Simulation summary

formula & symmetry & system & functional & remark & result \\
\hline
α-cristobalite SiO2(101) with 4.9 single silanols per nm² & - & band of the O-H stretch of hydrogen-bonded OH bonded to Hf and Si (one mode per cell) at the reacting site before the step O-HfCl3* + H → O-HfCl2* + HCl (earlier: HfCl4 binds at O-H and loses Cl as HCl), 1.6 nm² cell & r²SCAN+rVV10 & such values missed their lab check in r2SCAN+rVV10 & harmonic frequency 3537 cm^-1; harmonic frequency of the deuterated isotopologue (D replacing H) 2576 cm^-1 \\
monoclinic HfO2 & - & vacancy-Lu pair (V_O–Lu_Hf), most favourable atomic arrangement for each defect charge & DD-r²SCAN & its two charges lie on unlike sites or axes; not checked against measurements & charge-state transition level (0/−) referenced to the VBM 5.09 eV; dε(0/-1)/dP, referenced to the VBM 8 meV/GPa; pressure derivative of the (0/-1) level depth below the conduction-band minimum 0 meV/GPa \\
a-SnO2 & - & reaction Sn-O + CH3OH → Sn-OCH3 + H-O of one molecule with one Sn-O bond, product state for one 1.92 Å Sn–O bond chosen for a low-energy transition state, attacked Sn bonded to 6 O, leaving O bonded to 2 Sn with a bond angle of 140° & r²SCAN+rVV10 & a learned potential made the glass; other bonds change too; the attacked bond doesn't fully break & interatomic distance from the attacked Sn center to the leaving-group O 2.06 Å; Sn(attacked)–O(molecule) distance 2.09 Å; distance between the O of the molecule and the transferred H 3.54 Å; interatomic distance between the departing O and the migrating H 0.98 Å \\
AlN(0001), with three F for every four top Al atoms & - & P atom (bonded to 3 H, and to Al of the surface) of intact adsorbed PH3, coverage 1.00 per nm² & HSE06 ΔSCF on r²SCAN+rVV10 geometries & not checked against measurements; the slab has an unscreened polarization field; a bond of the surface opens & ΔEB(P 2p3/2) relative to P bound to 3 H in PH3(g) 0.25 eV \\
gaseous CF3COMe & - & name: 1,1,1-trifluoroacetone & G0W0@ωB97X-D3(BJ)//ωB97X-D3(BJ) & - & ionisation energy of occupied level 1, counted from the highest, degenerate levels grouped 11.1 eV; ionisation energy of occupied level 2, counted from the highest, degenerate levels grouped 14.1 eV; ionisation energy of occupied level 3, counted from the highest, degenerate levels grouped 14.7 eV; ionisation energy of occupied level 4, counted from the highest, degenerate levels grouped 15.7 eV; ionisation energy of occupied level 5, counted from the highest, degenerate levels grouped 16.0 eV; ionisation energy of occupied level 6, counted from the highest, degenerate levels grouped 16.2 eV \\
CeO2 & Fm-3m & fluorite-type structure, in tension along [100], other stresses relaxed & r2SCAN & run without spin, though a magnetic state lies lower at the highest stress; past the first instability in r2SCAN & ε_trans (⊥ load, ⊥ [010]) at ε_axial = +52.5% -2.2 %; ε_trans (⊥ load, ⊥ [010]) at ε_axial = +55% -2.1 %; ε_trans (⊥ load, ⊥ [010]) at ε_axial = +57.5% -2.0 % \\
clean RuAl(110) & - & C atom (in C8H12Pt; bonded to H and 2 C, and to Ru of the surface; C-C 1.46 to 1.47 Å, C-surface Ru 2.33 Å) of reacted Pt(MeCp)Me3 (split into C8H12Pt (on Al and Ru), CH3 (on Al and Ru) and H (on Ru)), surface coverage 1.00 nm⁻² & PBEsol ΔSCF on r²SCAN+rVV10 geometries & not checked against measurements; other products may be lower & core-level C 1s binding-energy shift (relative to C bonded to H, 2 C and Pt in gaseous Pt(MeCp)Me3, a mean over 2 such atoms, after adding the adsorbate-free surface's work function) -1.70 eV \\
SiH3CH3* dissociation to CH3* and SiH3* on Si-precovered, Si-terminated CoSi2(111) (16.1 added atoms/nm²) & - & slab cell with a surface area of 1.12 nm² & RPBE//rev-vdW-DF2 & the reactant is unbound in this method, so this means little & activation energy (Ea) relative to the adsorbed reactant state 1.75 eV \\